Formula & Space group & System & Theory & Result \\
\hline
HfNbC$_2$ & R$\bar{3}$m, rhombohedral & - & the Boltzmann equation for a metal (on r2SCAN's electron-phonon coupling, with PBEsol's spin-orbit correction) & mean free path of electrons at 300 K 5.1 nm; phonon-limited resistivity at 300 K 21.56 μΩ cm; resistivity at 300 K of a square wire 8 nm wide in r2SCAN, with any correction for spin-orbit coupling 34.6 μΩ cm; Drude lifetime of the electrons at 300 K in r2SCAN, with any correction for spin-orbit coupling 6.7 fs; ratio of the highest to the lowest resistivity by direction in r2SCAN, with any correction for spin-orbit coupling 1.14; phonon-limited resistivity at 300 K along the best direction in r2SCAN, with any correction for spin-orbit coupling 19.77 μΩ cm \\
zircon-type gadolinium vanadate & - & temperature: 300, grain: 20 & HSE06 & share of the heat-carrying phonons' scattering that is by four-phonon collisions at 300 K by the Boltzmann equation in HSE06 6.2 %; free path beyond which half of the heat is carried at 300 K by the Boltzmann equation in HSE06 35.9 nm \\
yttrium pyrogermanate (Y$_2$Ge$_2$O$_7$) & P4$_3$2$_1$2, tetragonal & - & HSEsol & net magnetic moment 0.00 μB per atom \\
Cs$_3$BAsP(11$\bar{1}$) slab & Cc, monoclinic & - & r2SCAN & surface energy 0.17 J/m² \\